{"formula": "BaO", "sg": "P6_3/mmc", "case": "put: acceptor, on: cation, density: 19, kelvin: 700, level: hse06-edges", "xc": "py-sc-fermi, on r2SCAN's energies with HSE06's band edges", "common logarithm of the number of mobile holes per cubic centimetre at 700 K": 16.0, "Fermi level relative to the VBM at 700 K [eV]": 0.67}
{"formula": "(010) Zn20Al19Sb3As20S18 surface", "sg": "Cm", "xc": "r2SCAN", "surface energy [J/m2]": 0.6}
{"formula": "CH3NH3TlGe2Cl6", "sg": "P1", "xc": "an optimally tuned hybrid (PBE-based, with a spin-orbit correction)", "calculated E_g,dir − E_g,fund (OT hybrid functional) [eV]": 0.06}
{"formula": "ScGaTe2Se", "sg": "Pnma", "xc": "r2SCAN", "density [g/cm³]": 5.06, "crystal binding energy relative to isolated atoms [eV/atom]": 3.87}
{"formula": "PrNiRhAs2", "sg": "P4/nmm", "case": "compare: mixture", "xc": "RPBE", "remark": "4f levels left out", "E_g (RPBE) [eV]": 0.00}
{"formula": "(100) Y3Sc7O14 surface", "sg": "Amm2", "xc": "r2SCAN", "electron work function [eV]": 3.5}
{"formula": "Hf3HgB4Bi", "sg": "P3m1", "xc": "r2SCAN", "bulk modulus B_0 [GPa]": 117}
{"formula": "maleevite (BaSi2B2O8)", "case": "(110) surface", "xc": "r2SCAN", "surface energy [J/m2]": 0.8}
{"formula": "YScSb2", "sg": "R-3m", "case": "(10-14) surface, slab: large", "xc": "RPBE", "adsorption energy of atomic hydrogen at the GGA-RPBE level [eV]": 0.77, "CO adsorption energy (RPBE) [eV]": -0.53, "RPBE adsorption energy difference ΔE_H − ΔE_CO [eV]": 1.30}
{"formula": "Mg3FeSi4O12", "sg": "Pm", "xc": "r2SCAN+U", "remark": "the magnetic order is undecided", "magnetization M [μB per atom]": 0.0}
{"formula": "B13C3N12", "sg": "P-3m1", "case": "neutral N vacancy, N-rich", "xc": "r2SCAN", "energy of formation [eV]": 6.4}
{"formula": "(0001) TlScSe2 surface", "sg": "R-3m", "xc": "r2SCAN+rVV10", "VBM depth below vacuum [eV]": 4.0}
{"formula": "WFeSi", "sg": "F-43m", "xc": "r2SCAN", "formation energy per atom [eV/atom]": -0.2}
{"formula": "Li2CdSe2", "sg": "P4_2/nmc", "xc": "r2SCAN+rVV10", "mean atomic volume [Å³/atom]": 22}
{"formula": "Mn4GaSe4S4", "sg": "F-43m", "xc": "r2SCAN+rVV10", "mean surface energy of the equilibrium morphology [J/m2]": 0.42, "flatness of the Wulff construction": 1, "elongation of the Wulff shape": 1, "nanoparticle formation energy (size 5 nm) [eV/atom]": -0.725}
{"formula": "BaSrZnTeO6", "sg": "P4/nmm", "xc": "HSE06", "calculated electronic band gap [eV]": 3.0}